Relaxed structures from a DFT study of an As vacancy near the interface of HfO2 on GaAs(110)

They can include metastable forms and reference structures, such as a clean host or a free molecule. Learned potentials proposed many of the starting structures, and made any amorphous part.

A periodic cell (As47Ga48H4Hf39O78, charge -2, net moment 1 μB), relaxed in r2SCAN:
216
Lattice="11.3358 0 0 0 12.0234 0 -0.0142 0.5917 27.5038" pbc="T T T"
As 7.036 0.113 0.028
Ga 8.186 2.281 0.107
As 1.268 0.105 0.34
As 6.865 4.383 0.265
Ga 2.834 2.05 0.447
As 1.323 4.04 0.438
Ga 8.694 10.37 0.483
Ga 8.488 6.161 0.619
As 7.32 8.319 0.647
Ga 2.683 10.144 0.575
As 1.315 8.071 0.74
Ga 2.64 6.016 0.8
Ga 5.847 0.194 2.24
As 9.795 2.185 2.201
Ga 0.004 0.231 2.42
As 4.295 2.13 2.421
Ga 5.654 4.189 2.414
As 4.305 10.25 2.395
Ga 11.294 4.095 2.461
As 4.307 6.215 2.524
Ga 5.691 8.248 2.515
As 9.93 6.149 2.56
As 9.94 10.253 2.572
Ga 11.249 8.207 2.705
Ga 8.495 2.173 4.321
As 1.405 0.227 4.446
As 7.055 0.186 4.405
Ga 2.896 2.176 4.438
As 1.435 4.169 4.421
As 7.055 4.167 4.431
Ga 2.848 10.256 4.426
Ga 2.829 6.204 4.507
Ga 8.452 6.174 4.511
As 7.076 8.211 4.518
Ga 8.475 10.236 4.536
As 1.438 8.227 4.58
Ga 5.659 0.198 6.449
As 9.896 2.201 6.351
Ga 11.326 4.2 6.415
Ga 11.324 0.206 6.479
As 4.234 2.19 6.464
Ga 5.642 4.196 6.461
As 4.223 6.21 6.518
As 9.905 6.209 6.47
Ga 5.633 8.225 6.506
As 4.217 10.232 6.462
As 9.9 10.225 6.531
Ga 11.317 8.227 6.563
Ga 8.475 2.198 8.371
As 1.394 4.215 8.406
As 1.354 0.208 8.515
As 7.057 0.194 8.467
Ga 2.793 2.199 8.455
As 7.055 4.204 8.452
Ga 2.791 6.231 8.542
Ga 8.464 6.214 8.465
As 7.047 8.23 8.499
Ga 2.794 10.252 8.492
As 1.37 8.244 8.569
Ga 8.485 10.228 8.561
As 4.177 2.2 10.428
As 9.903 2.21 10.352
Ga 0.007 4.205 10.418
As 9.892 6.21 10.441
Ga 5.652 0.248 10.513
Ga 5.591 4.198 10.454
As 4.218 6.234 10.533
Ga 5.585 8.275 10.49
As 4.174 10.274 10.5
Ga 11.266 8.227 10.592
As 9.807 10.246 10.646
Ga 11.28 12.215 10.576
Ga 8.348 2.229 12.227
As 1.502 4.113 12.347
Ga 8.334 6.29 12.333
As 7.015 4.255 12.428
As 6.946 8.287 12.495
Ga 2.716 10.219 12.528
Ga 3.03 2.116 12.642
Ga 2.904 6.1 12.649
As 1.417 8.126 12.57
As 1.362 12.258 12.605
As 6.811 0.386 12.667
Ga 8.266 10.359 12.665
As 9.942 2.314 14.13
Ga 11.252 4.437 14.125
Ga 4.778 1.503 14.332
As 9.664 6.26 14.34
Ga 11.137 8.213 14.403
Ga 5.664 3.911 14.518
Ga 5.541 8.139 14.525
As 3.994 10.047 14.531
Ga 11.133 12.239 14.565
As 4.252 6.029 14.734
As 9.757 10.235 14.718
H 8.896 2.404 15.209
O 1.008 4.869 15.515
H 6.513 8.282 15.735
O 6.369 11.196 15.864
O 7.182 4.094 16.071
O 0.416 7.97 16.291
O 0.182 0.715 16.448
Hf 4.525 11.77 16.581
Hf 8.437 5.588 16.68
Hf 1.63 6.179 16.736
O 9.639 4.05 17.053
O 8.686 7.913 17.195
Hf 10.306 9.05 17.334
Hf 7.504 11.744 17.277
O 3.17 1.148 17.382
O 5.932 1.128 17.433
O 8.592 1.502 17.428
Hf 10.522 2.357 17.516
O 6.559 6.265 17.471
O 2.745 10.678 17.455
Hf 6.861 2.839 17.622
O 2.944 4.822 17.616
O 3.263 7.415 17.576
O 5.094 3.738 17.874
O 9.136 10.691 17.882
Hf 4.661 5.899 17.973
Hf 1.368 12.153 18.011
O 1.144 2.429 18.187
O 0.5 5.644 18.2
O 5.35 10.41 18.174
Hf 3.212 2.953 18.375
Hf 3.579 9.2 18.488
O 8.76 5.9 18.706
O 0.216 10.311 18.669
Hf 7.476 7.551 18.872
O 10.824 0.889 19.068
O 10.538 7.897 19.069
O 5.27 7.787 19.229
O 7.349 11.844 19.37
O 7.211 3.208 19.633
Hf 10.575 5.864 19.624
O 10.452 3.458 19.66
Hf 9.385 11.669 19.706
O 2.143 8.807 19.883
O 7.636 9.287 19.864
O 1.973 0.669 19.958
O 4.393 2.09 20.034
O 2.266 3.709 20.05
O 4.908 5.238 19.962
Hf 6.058 10.466 20.117
O 3.892 10.433 20.244
Hf 0.725 2.355 20.44
Hf 0.184 9.033 20.362
O 7.286 6.8 20.777
Hf 8.815 3.371 20.94
Hf 5.552 3.453 20.93
O 8.991 1.26 20.971
O 0.667 6.396 21.06
O 10.237 10.517 21.087
Hf 3.54 0.504 21.206
O 9.439 5.261 21.244
Hf 5.279 6.851 21.182
Hf 2.274 5.145 21.537
O 3.317 7.024 21.519
O 5.523 11.933 21.481
O 10.024 7.981 21.726
O 5.273 8.882 21.78
Hf 3.102 9.145 21.775
O 0.124 1.253 22.097
O 0.898 3.666 22.102
O 7.232 4.33 22.101
O 4.107 4.219 22.209
O 1.126 8.905 22.269
Hf 8.21 6.294 22.538
O 7.985 11.205 22.506
O 2.9 1.797 22.559
O 5.956 2.255 22.613
O 3.091 11.046 22.629
Hf 9.285 9.601 22.775
Hf 9.585 0.813 22.929
O 9.328 2.954 22.869
O 5.903 6.532 23.119
Hf 0.209 7.213 23.077
O 7.746 8.352 23.266
Hf 6.356 12.249 23.285
O 1.765 5.841 23.371
O 10.002 6.029 23.626
Hf 0.926 2.38 23.725
Hf 5.808 8.652 23.831
O 10.258 11.106 23.815
Hf 4.215 3.003 23.904
O 3.561 8.781 23.932
Hf 7.608 3.205 23.999
O 7.889 1.197 24.157
O 10.261 8.562 24.228
O 5.612 10.609 24.213
O 4.669 0.965 24.457
O 7.814 5.352 24.463
Hf 3.491 11.422 24.571
O 10.716 1.425 24.652
O 3.999 5.053 24.733
O 1.772 12.443 24.709
O 2.43 3.199 24.795
O 0.182 4.207 24.915
O 5.902 3.545 24.95
Hf 5.809 5.701 25.131
O 0.92 7.252 25.179
Hf 2.041 5.233 25.277
Hf 9.822 5.092 25.387
O 0.995 9.842 25.38
Hf 0.033 11.675 25.432
O 5.713 7.641 25.505
Hf 2.593 8.528 25.663
O 8.8 3.399 25.8
Hf 10.766 8.575 26.115
O 3.466 10.308 26.313
O 3.146 6.757 26.436
O 9.754 6.78 26.588
O 10.027 10.425 26.624
H 3.86 2.625 26.784
H 6.402 8.875 26.956

A periodic cell (As47Ga48H4Hf39O78, charge -2, net moment 1 μB), relaxed in r2SCAN:
216
Lattice="11.3358 0 0 0 12.0234 0 -0.0142 0.5917 27.5038" pbc="T T T"
As 7.043 0.124 0.02
Ga 8.197 2.291 0.103
As 1.267 0.111 0.336
As 6.872 4.389 0.264
Ga 2.829 2.06 0.44
As 1.314 4.05 0.425
Ga 8.699 10.378 0.471
Ga 8.492 6.173 0.608
As 7.322 8.329 0.645
Ga 2.683 10.151 0.571
As 1.31 8.079 0.729
Ga 2.635 6.024 0.792
Ga 5.845 0.202 2.231
As 9.795 2.191 2.201
Ga 0.001 0.237 2.416
As 4.29 2.138 2.415
Ga 5.651 4.195 2.408
As 4.303 10.257 2.391
Ga 11.292 4.103 2.455
As 4.302 6.221 2.517
Ga 5.689 8.254 2.512
As 9.926 6.157 2.555
As 9.938 10.259 2.565
Ga 11.247 8.213 2.696
Ga 8.489 2.178 4.319
As 1.399 0.232 4.443
As 7.048 0.192 4.399
Ga 2.89 2.181 4.432
As 1.429 4.174 4.416
As 7.048 4.172 4.427
Ga 2.842 10.261 4.421
Ga 2.823 6.209 4.5
Ga 8.446 6.179 4.507
As 7.069 8.216 4.516
Ga 8.469 10.241 4.528
As 1.432 8.232 4.574
Ga 5.65 0.202 6.443
As 9.886 2.204 6.352
Ga 11.316 4.204 6.41
Ga 11.315 0.209 6.476
As 4.224 2.193 6.46
Ga 5.632 4.199 6.456
As 4.214 6.213 6.512
As 9.895 6.213 6.47
Ga 5.623 8.229 6.503
As 4.207 10.237 6.459
As 9.89 10.229 6.527
Ga 11.308 8.231 6.556
Ga 8.461 2.2 8.373
As 1.381 4.217 8.403
As 7.042 4.206 8.449
As 1.34 0.21 8.516
As 7.043 0.196 8.464
Ga 2.781 2.2 8.45
Ga 2.778 6.233 8.534
Ga 8.451 6.216 8.466
As 7.034 8.232 8.499
Ga 2.783 10.255 8.489
As 1.357 8.247 8.563
Ga 8.471 10.23 8.556
As 4.164 2.199 10.424
As 9.881 2.214 10.361
Ga 11.321 4.207 10.409
As 9.873 6.213 10.448
Ga 5.642 0.247 10.514
Ga 5.578 4.197 10.45
As 4.205 6.232 10.524
Ga 5.575 8.274 10.495
As 4.162 10.274 10.498
Ga 11.246 8.23 10.582
As 9.787 10.246 10.644
Ga 11.258 12.216 10.576
Ga 8.324 2.234 12.241
As 1.479 4.111 12.335
Ga 8.32 6.281 12.349
As 6.987 4.259 12.433
As 6.933 8.284 12.505
Ga 2.692 10.22 12.517
Ga 3.001 2.111 12.629
Ga 2.88 6.104 12.629
As 1.398 8.122 12.554
As 1.335 12.257 12.605
As 6.793 0.386 12.673
Ga 8.251 10.36 12.67
Ga 11.241 4.421 14.121
As 9.924 2.3 14.154
Ga 4.743 1.56 14.324
As 9.649 6.238 14.37
Ga 11.138 8.189 14.402
Ga 5.634 3.953 14.534
Ga 5.504 8.146 14.522
As 3.971 10.062 14.518
Ga 11.124 12.231 14.588
As 4.196 6.05 14.723
As 9.765 10.213 14.716
H 8.886 2.381 15.246
O 1 4.85 15.514
H 6.47 8.286 15.739
O 6.356 11.205 15.834
O 7.074 4.166 15.995
O 0.431 7.947 16.281
O 0.171 0.716 16.469
Hf 4.536 11.818 16.527
Hf 8.37 5.61 16.703
Hf 1.625 6.157 16.736
O 9.232 3.866 17.246
O 8.686 7.94 17.199
Hf 10.317 9.067 17.311
O 3.187 1.173 17.359
O 5.988 1.175 17.387
Hf 7.407 11.655 17.356
O 8.625 1.357 17.543
O 6.564 6.306 17.474
O 2.815 10.701 17.459
Hf 10.49 2.326 17.593
Hf 7.004 2.863 17.584
O 2.966 4.813 17.61
O 3.272 7.404 17.615
O 5.165 3.738 17.901
O 9.114 10.661 17.908
Hf 4.675 5.884 17.986
Hf 1.394 12.162 18.003
O 0.42 5.557 18.133
O 1.159 2.423 18.193
O 5.469 10.449 18.184
Hf 3.268 2.948 18.366
Hf 3.638 9.21 18.484
O 0.254 10.325 18.622
O 8.777 5.956 18.71
Hf 7.494 7.596 18.894
O 10.606 7.91 19.039
O 10.858 0.888 19.09
O 5.305 7.829 19.245
O 7.339 11.859 19.455
O 7.248 3.215 19.633
Hf 10.593 5.901 19.623
O 10.485 3.446 19.668
Hf 9.372 11.695 19.694
O 2.18 8.837 19.865
O 7.687 9.299 19.923
O 2.004 0.661 19.953
O 4.423 2.082 20.036
O 2.31 3.713 20.04
O 4.926 5.259 19.966
O 3.938 10.435 20.235
Hf 6.086 10.461 20.18
Hf 0.218 9.072 20.332
Hf 0.77 2.361 20.439
O 7.303 6.806 20.78
Hf 8.846 3.381 20.939
Hf 5.589 3.453 20.906
O 9.012 1.279 20.979
O 0.71 6.393 21.036
O 10.258 10.541 21.058
Hf 3.562 0.512 21.212
O 9.465 5.276 21.231
Hf 5.302 6.86 21.198
Hf 2.31 5.145 21.529
O 3.34 7.04 21.515
O 5.527 11.933 21.521
O 10.06 7.992 21.691
O 5.299 8.892 21.797
Hf 3.126 9.153 21.77
O 0.15 1.266 22.098
O 0.934 3.677 22.096
O 7.26 4.342 22.098
O 4.144 4.23 22.2
O 1.149 8.916 22.245
Hf 8.231 6.297 22.537
O 7.997 11.21 22.508
O 2.919 1.81 22.553
O 5.988 2.266 22.608
O 3.102 11.05 22.626
Hf 9.308 9.611 22.744
Hf 9.61 0.826 22.926
O 9.358 2.973 22.873
O 5.927 6.541 23.125
Hf 0.234 7.222 23.052
O 7.773 8.359 23.258
Hf 6.379 12.261 23.306
O 1.791 5.854 23.36
O 10.027 6.04 23.614
Hf 0.946 2.392 23.724
Hf 5.838 8.663 23.843
O 10.282 11.113 23.795
Hf 4.242 3.017 23.893
O 3.584 8.789 23.932
Hf 7.632 3.217 23.993
O 7.919 1.211 24.161
O 10.286 8.573 24.197
O 5.634 10.617 24.231
O 4.684 0.975 24.453
O 7.84 5.362 24.462
O 10.735 1.433 24.65
Hf 3.506 11.429 24.568
O 4.022 5.065 24.727
O 1.791 12.453 24.708
O 2.457 3.212 24.786
O 5.926 3.553 24.947
O 0.207 4.213 24.899
Hf 5.832 5.706 25.136
O 0.934 7.26 25.163
Hf 2.062 5.243 25.264
Hf 9.849 5.101 25.379
O 1.01 9.85 25.368
Hf 0.047 11.681 25.422
O 5.737 7.646 25.511
Hf 2.605 8.537 25.657
O 8.824 3.415 25.803
Hf 10.774 8.582 26.091
O 3.474 10.317 26.311
O 3.155 6.765 26.431
O 9.76 6.794 26.575
O 10.032 10.43 26.605
H 3.859 2.634 26.782
H 6.399 8.891 26.958

A periodic cell (As47Ga48H4Hf39O78, charge -2, net moment 1 μB), relaxed in r2SCAN:
216
Lattice="11.3358 0 0 0 12.0234 0 -0.0142 0.5917 27.5038" pbc="T T T"
As 7.046 0.116 0.007
Ga 8.212 2.281 0.089
As 1.23 0.106 0.31
As 6.888 4.372 0.285
As 1.313 4.039 0.442
Ga 2.815 2.042 0.458
Ga 8.69 10.37 0.467
Ga 8.51 6.153 0.629
Ga 2.637 10.15 0.572
As 1.25 8.088 0.707
As 7.333 8.305 0.654
Ga 2.597 6.047 0.79
Ga 5.837 0.165 2.215
As 9.803 2.153 2.217
Ga 0.007 0.202 2.419
As 4.283 2.093 2.448
Ga 5.652 4.149 2.42
As 4.296 10.214 2.377
Ga 11.311 4.054 2.481
As 4.297 6.18 2.504
Ga 5.689 8.209 2.507
As 9.945 6.107 2.575
As 9.942 10.222 2.561
Ga 11.246 8.174 2.705
Ga 8.504 2.113 4.335
As 7.06 0.124 4.376
As 1.453 4.1 4.45
As 7.055 4.099 4.447
Ga 2.861 10.189 4.423
As 1.419 0.161 4.453
Ga 2.913 2.108 4.497
Ga 2.849 6.133 4.509
Ga 8.464 6.1 4.521
As 7.088 8.145 4.508
Ga 8.484 10.174 4.521
As 1.454 8.156 4.569
As 9.911 2.11 6.379
Ga 5.671 12.13 6.411
As 4.246 2.094 6.549
Ga 0.024 4.095 6.457
Ga 5.666 4.09 6.493
As 4.254 6.105 6.52
As 9.922 6.1 6.488
Ga 0.001 8.117 6.55
Ga 5.656 8.129 6.496
As 4.232 10.136 6.46
As 9.933 10.13 6.506
Ga 0.014 12.145 6.494
Ga 8.511 2.088 8.417
As 7.103 12.093 8.396
As 1.422 4.077 8.472
As 7.065 4.074 8.504
Ga 2.834 6.086 8.548
Ga 8.491 6.073 8.489
As 1.411 8.085 8.541
As 7.086 8.104 8.48
Ga 2.801 10.119 8.488
Ga 8.532 10.098 8.529
As 1.387 12.121 8.543
Ga 2.844 2.074 8.604
As 9.921 2.069 10.436
Ga 5.609 8.124 10.447
Ga 5.64 12.103 10.36
Ga 5.602 4.048 10.519
Ga 0.064 4.053 10.515
As 9.898 6.022 10.481
As 4.177 10.111 10.493
As 9.979 10.068 10.539
As 4.233 6.088 10.559
Ga 11.325 8.01 10.557
Ga 0.043 12.106 10.643
As 4.205 2.038 10.653
Ga 8.374 2.175 12.339
As 7.138 12.04 12.298
Ga 8.333 6.073 12.379
As 7.005 8.103 12.418
As 1.57 3.907 12.458
Ga 8.521 10.027 12.506
As 6.918 4.083 12.57
As 1.419 7.949 12.55
Ga 2.729 9.998 12.557
Ga 2.913 5.954 12.693
As 1.466 12.12 12.695
Ga 3.268 1.866 13.102
Ga 5.382 11.511 13.845
As 9.953 2.304 14.224
Ga 11.326 4.479 14.176
As 9.683 6.245 14.371
Ga 11.175 8.186 14.405
Ga 5.624 7.996 14.453
As 3.958 9.794 14.611
As 9.812 10.188 14.641
Ga 11.154 12.238 14.583
Ga 5.627 3.892 14.798
As 4.255 5.993 14.783
H 8.954 2.22 15.366
O 1.053 5.018 15.559
H 6.685 8.252 15.576
O 6.209 11.902 15.557
Hf 4.756 1.369 15.762
O 7.152 4.356 16.02
O 0.367 8.052 16.315
O 0.137 0.851 16.441
Hf 8.379 5.819 16.721
Hf 1.596 6.324 16.831
O 3.243 1.485 17.088
O 8.638 8.035 17.221
O 9.212 4.03 17.286
Hf 10.208 9.211 17.282
O 6.074 1.431 17.387
Hf 6.937 11.547 17.419
O 6.549 6.448 17.46
Hf 10.516 2.546 17.635
O 3.263 7.594 17.625
O 2.555 10.811 17.562
O 8.81 10.807 17.643
Hf 7.15 3.075 17.654
O 2.943 5.008 17.739
O 5.191 3.893 17.843
Hf 1.446 0.387 17.901
O 8.745 1.555 17.905
Hf 4.675 6.061 18.03
O 1.232 2.628 18.14
O 0.348 5.674 18.163
O 5.631 10.252 18.17
Hf 3.311 3.143 18.398
Hf 3.633 9.465 18.408
O 11.182 10.584 18.636
O 8.754 6.098 18.754
Hf 7.426 7.679 18.965
O 10.659 8.079 19.022
O 10.999 1.083 19.097
O 5.286 7.771 19.307
O 7.262 11.936 19.434
Hf 9.387 11.903 19.367
O 7.223 3.405 19.683
O 10.518 3.578 19.672
Hf 10.573 6.107 19.674
O 2.097 0.832 19.848
O 2.084 9.152 19.849
O 4.446 2.204 20.032
O 4.882 5.272 20.009
O 7.759 9.339 19.986
O 2.33 3.822 20.08
O 4.089 10.5 20.21
Hf 0.105 9.343 20.341
Hf 0.805 2.481 20.407
Hf 6.226 10.546 20.445
O 7.25 6.848 20.837
O 9.001 1.362 20.881
Hf 8.865 3.475 20.916
Hf 5.579 3.528 20.985
O 10.08 10.803 21.047
O 0.687 6.418 21.106
Hf 3.545 0.62 21.205
O 9.432 5.377 21.233
Hf 5.248 6.878 21.234
O 3.273 7.135 21.467
Hf 2.303 5.219 21.578
O 10.073 8.134 21.608
O 5.462 12.126 21.553
Hf 3.086 9.238 21.698
O 5.262 8.914 21.849
O 0.238 1.304 22.032
O 0.929 3.744 22.123
O 7.274 4.361 22.154
O 1.11 9.025 22.227
O 4.142 4.311 22.28
O 7.542 10.923 22.309
O 2.921 1.899 22.567
Hf 8.173 6.301 22.584
Hf 9.161 9.656 22.645
O 3.065 11.123 22.566
Hf 9.714 0.891 22.742
O 5.964 2.331 22.691
O 9.381 3.007 22.831
Hf 0.213 7.321 23.03
O 5.878 6.541 23.17
O 7.736 8.316 23.296
Hf 6.307 12.278 23.345
O 1.813 5.959 23.407
O 10.008 6.112 23.606
Hf 0.976 2.434 23.713
O 10.054 11.164 23.75
Hf 5.804 8.697 23.873
O 3.52 8.891 23.938
O 7.961 1.15 23.987
Hf 4.25 3.05 23.959
Hf 7.64 3.184 23.982
O 10.211 8.649 24.137
O 5.566 10.638 24.304
O 4.62 0.979 24.472
O 10.732 1.462 24.546
O 7.838 5.357 24.489
Hf 3.445 11.412 24.546
O 1.736 12.456 24.677
O 2.442 3.232 24.833
O 4.024 5.054 24.825
O 0.2 4.252 24.882
O 5.96 3.558 24.989
Hf 5.838 5.717 25.162
O 0.852 7.321 25.159
Hf 2.04 5.268 25.28
O 0.937 9.897 25.323
Hf 9.832 5.123 25.354
Hf 11.292 11.702 25.353
O 5.686 7.658 25.533
Hf 2.532 8.572 25.642
O 8.84 3.394 25.784
Hf 10.697 8.607 26.026
O 3.4 10.336 26.315
O 3.083 6.805 26.42
O 9.729 6.803 26.561
O 9.983 10.47 26.572
H 3.872 2.609 26.821
H 6.42 8.826 26.96

A periodic cell (As47Ga48H4Hf39O78, charge -1), relaxed in r2SCAN:
216
Lattice="11.3358 0 0 0 12.0234 0 -0.0142 0.5917 27.5038" pbc="T T T"
As 7.044 0.11 0.001
Ga 8.205 2.27 0.103
As 1.244 0.107 0.304
As 6.892 4.373 0.282
Ga 2.827 2.048 0.438
As 1.315 4.039 0.437
Ga 8.691 10.375 0.487
Ga 8.502 6.158 0.637
Ga 2.659 10.158 0.579
As 1.289 8.083 0.725
As 7.336 8.314 0.659
Ga 2.62 6.028 0.803
Ga 5.845 0.179 2.21
As 9.809 2.17 2.203
Ga 0.014 0.221 2.409
As 4.293 2.111 2.418
Ga 5.659 4.166 2.417
As 4.307 10.233 2.381
Ga 11.308 4.076 2.475
As 4.312 6.196 2.511
Ga 5.695 8.228 2.514
As 9.947 6.13 2.572
As 9.953 10.242 2.563
Ga 11.252 8.192 2.709
Ga 8.509 2.146 4.318
As 1.429 0.195 4.433
As 7.072 0.156 4.363
As 1.458 4.137 4.433
As 7.067 4.135 4.432
Ga 2.869 10.222 4.422
Ga 2.915 2.145 4.452
Ga 8.467 6.139 4.519
Ga 2.853 6.17 4.506
As 7.093 8.18 4.512
Ga 8.49 10.205 4.519
As 1.464 8.192 4.565
As 9.923 2.161 6.349
Ga 5.682 0.153 6.394
Ga 0.021 4.154 6.434
Ga 0.013 0.166 6.463
As 4.262 2.145 6.482
Ga 5.671 4.15 6.467
As 4.258 6.162 6.514
As 9.93 6.159 6.477
Ga 0.012 8.171 6.546
Ga 5.668 8.174 6.508
As 4.247 10.183 6.455
As 9.939 10.173 6.498
Ga 8.514 2.162 8.373
As 1.438 4.161 8.432
As 7.125 12.151 8.371
Ga 2.828 2.145 8.485
As 7.082 4.15 8.464
Ga 8.524 6.136 8.491
Ga 2.844 6.168 8.544
As 1.415 8.166 8.542
As 7.091 8.155 8.505
Ga 8.53 10.147 8.513
Ga 2.816 10.188 8.476
As 1.389 12.181 8.499
Ga 5.675 12.175 10.334
As 9.947 2.179 10.37
As 4.25 2.128 10.459
Ga 0.128 4.12 10.496
Ga 5.648 4.151 10.484
As 9.941 6.107 10.489
Ga 5.609 8.204 10.479
As 4.182 10.199 10.492
Ga 11.315 12.178 10.546
As 4.242 6.168 10.557
Ga -0.005 8.117 10.562
As 9.921 10.148 10.553
Ga 8.408 2.303 12.253
As 7.128 12.231 12.311
Ga 8.328 6.178 12.357
As 1.668 3.963 12.456
As 6.937 4.19 12.543
As 6.969 8.211 12.488
Ga 2.663 10.13 12.505
Ga 8.443 10.149 12.533
As 1.426 8.028 12.572
As 1.354 12.182 12.606
Ga 3.244 1.805 12.74
Ga 2.969 6.047 12.72
Ga 5.261 12.284 13.839
Ga 0.003 4.444 14.148
As 9.979 2.306 14.176
As 9.68 6.211 14.347
Ga 11.129 8.181 14.393
Ga 5.584 8.243 14.549
As 4.037 10.216 14.463
Ga 11.097 12.188 14.538
Ga 5.483 3.757 14.732
As 9.736 10.182 14.669
As 4.284 6.172 14.806
H 8.928 2.347 15.27
O 1.068 5.011 15.503
O 6.236 11.93 15.578
H 6.545 8.566 15.745
O 7.267 4.057 16.247
O 0.386 8.052 16.3
O 0.11 0.681 16.436
Hf 8.472 5.567 16.721
Hf 4.348 11.862 16.671
Hf 1.637 6.307 16.755
O 9.772 4.093 17.035
O 8.68 7.915 17.207
O 3.038 1.261 17.261
Hf 10.242 9.089 17.325
Hf 7.233 11.683 17.299
Hf 10.432 2.32 17.439
O 8.464 1.458 17.533
O 6.559 6.309 17.464
O 5.726 1.122 17.639
O 2.918 4.918 17.632
O 3.269 7.51 17.645
O 2.736 10.771 17.563
Hf 6.757 2.807 17.703
O 8.988 10.741 17.746
O 5.403 10.479 17.775
O 5.039 3.809 17.895
Hf 4.667 5.961 17.987
Hf 1.289 12.218 18.023
O 1.06 2.491 18.151
O 0.499 5.755 18.213
Hf 3.145 3.053 18.341
Hf 3.722 9.279 18.511
O 8.756 5.913 18.742
O 0.044 10.451 18.693
Hf 7.466 7.557 18.894
O 10.79 0.972 19.062
O 10.559 7.979 19.085
O 5.295 7.801 19.246
O 7.29 11.827 19.407
Hf 10.582 5.928 19.645
Hf 9.361 11.694 19.576
O 7.151 3.237 19.676
O 10.42 3.548 19.695
O 7.701 9.303 19.837
O 1.956 0.738 19.922
O 2.147 9.073 19.877
O 4.322 2.188 20.036
O 2.217 3.792 20.019
O 4.91 5.267 19.997
O 4.203 10.39 20.219
Hf 0.682 2.451 20.391
Hf 0.153 9.157 20.384
Hf 6.295 10.513 20.578
O 7.272 6.847 20.823
O 8.952 1.272 20.942
Hf 8.784 3.428 20.928
Hf 5.504 3.491 20.974
O 0.653 6.433 21.093
O 10.138 10.624 21.095
Hf 3.49 0.617 21.217
Hf 5.278 6.855 21.234
O 9.412 5.314 21.264
Hf 2.263 5.196 21.549
O 3.297 7.091 21.465
O 5.436 12.145 21.559
O 10.036 8.067 21.713
Hf 3.119 9.187 21.75
O 5.295 8.87 21.877
O 0.173 1.294 22.047
O 0.893 3.714 22.099
O 7.215 4.355 22.126
O 4.075 4.276 22.255
O 1.136 8.947 22.254
O 7.535 10.878 22.288
O 2.893 1.871 22.586
Hf 8.181 6.281 22.582
O 3.067 11.088 22.559
O 5.923 2.334 22.706
Hf 9.187 9.597 22.747
Hf 9.674 0.905 22.833
O 9.325 2.995 22.846
Hf 0.199 7.268 23.079
O 5.867 6.526 23.171
O 1.784 5.904 23.386
O 7.735 8.295 23.353
Hf 6.258 12.284 23.362
O 9.989 6.08 23.643
Hf 0.953 2.427 23.716
O 10.027 11.161 23.798
Hf 5.799 8.664 23.909
O 3.526 8.856 23.948
O 7.909 1.14 24.019
Hf 4.219 3.043 23.967
Hf 7.594 3.19 23.999
O 10.242 8.624 24.203
O 5.553 10.621 24.288
O 4.598 0.962 24.482
O 7.81 5.332 24.485
O 10.724 1.459 24.587
Hf 3.423 11.389 24.553
O 1.724 12.44 24.664
O 2.416 3.22 24.835
O 4.004 5.046 24.796
O 0.178 4.236 24.891
O 5.921 3.539 25.015
Hf 5.817 5.695 25.185
O 0.881 7.289 25.178
Hf 2.028 5.259 25.288
O 0.956 9.885 25.341
Hf 9.812 5.094 25.386
Hf 11.303 11.685 25.391
O 5.672 7.631 25.562
Hf 2.549 8.55 25.676
O 8.812 3.37 25.78
Hf 10.726 8.587 26.098
O 3.421 10.325 26.317
O 3.106 6.777 26.427
O 9.739 6.789 26.579
O 10.007 10.447 26.606
H 3.87 2.619 26.787
H 6.418 8.866 26.968
